formula & symmetry & system & functional & result \\
\hline
baddeleyite-type HfO$_2$ & - & Hf-site Ir & r²SCAN & distance from the Ir atom to its nearest neighbour, O (charge +3) 1.89 Å; displacement of the Ir atom from the lattice site (charge +3) 0.04 Å; distance from the Ir atom to its nearest neighbour, O (charge -1) 2.02 Å; displacement of the Ir atom from the lattice site (charge -1) 0.29 Å; distance from the Ir atom to its nearest neighbour, O (charge -3) 2.00 Å; displacement of the Ir atom from the lattice site (charge -3) 0.93 Å \\
bixbyite In2O3 & Ia-3 & Ir on In's site, on the 8a site with 6 O neighbours at a mean 2.18 Å & DD-RSH-CAM & distance from the Ir atom to its nearest neighbour, O (charge +4) 1.90 Å; displacement of the Ir atom from the lattice site (charge +4) 0.01 Å; distance from the Ir atom to its nearest neighbour, O (charge +2) 1.90 Å; displacement of the Ir atom from the lattice site (charge +2) 0.00 Å; distance from the Ir atom to its nearest neighbour, O (charge +1) 2.00 Å; displacement of the Ir atom from the lattice site (charge +1) 0.00 Å \\
rhombohedral ZnInGaO$_4$ & R3m & Zn-site Ir & DD-RSH-CAM & distance from the Ir atom to its nearest neighbour, O (charge +3) 1.82 Å; displacement of the Ir atom from the lattice site (charge +3) 0.19 Å; distance from the Ir atom to its nearest neighbour, O (charge +2) 1.92 Å; displacement of the Ir atom from the lattice site (charge +2) 0.24 Å; distance from the Ir atom to its nearest neighbour, O (charge +1) 2.01 Å; displacement of the Ir atom from the lattice site (charge +1) 0.20 Å \\
cubic Y2O3 & Ia-3 & Ir on Y's site, on the 8a site with 6 O neighbours at a mean 2.28 Å & DD-RSH-CAM & distance from the Ir atom to its nearest neighbour, O (charge 0) 2.14 Å; displacement of the Ir atom from the lattice site (charge 0) 0.00 Å; distance from the Ir atom to its nearest neighbour, O (charge -1) 2.18 Å; displacement of the Ir atom from the lattice site (charge -1) 0.00 Å; distance from the Ir atom to its nearest neighbour, O (charge -2) 2.19 Å; displacement of the Ir atom from the lattice site (charge -2) 0.06 Å \\
B-Ta$_2$O$_5$ & C2/c & Ta-site Ir & HSE & distance from the Ir atom to its nearest neighbour, O (charge +1) 1.79 Å; displacement of the Ir atom from the lattice site (charge +1) 0.13 Å; distance from the Ir atom to its nearest neighbour, O (charge 0) 1.79 Å; displacement of the Ir atom from the lattice site (charge 0) 0.13 Å; distance from the Ir atom to its nearest neighbour, O (charge -1) 1.90 Å; displacement of the Ir atom from the lattice site (charge -1) 0.17 Å \\
anatase TiO2 & I41/amd & Ir on Ti's site & HSE & distance from the Ir atom to its nearest neighbour, O (charge +1) 1.89 Å; displacement of the Ir atom from the lattice site (charge +1) 0.04 Å; distance from the Ir atom to its nearest neighbour, O (charge 0) 1.91 Å; displacement of the Ir atom from the lattice site (charge 0) 0.04 Å; distance from the Ir atom to its nearest neighbour, O (charge -1) 2.01 Å; displacement of the Ir atom from the lattice site (charge -1) 0.01 Å \\
sinoite (Si$_2$ON$_2$) & - & Si-site Ir & DD-RSH-CAM & distance from the Ir atom to its nearest neighbour, O (charge -1) 1.97 Å; displacement of the Ir atom from the lattice site (charge -1) 0.43 Å; distance from the Ir atom to its nearest neighbour, O (charge -2) 2.00 Å; displacement of the Ir atom from the lattice site (charge -2) 0.47 Å; distance from the Ir atom to its nearest neighbour, N (charge -3) 2.02 Å; displacement of the Ir atom from the lattice site (charge -3) 0.70 Å \\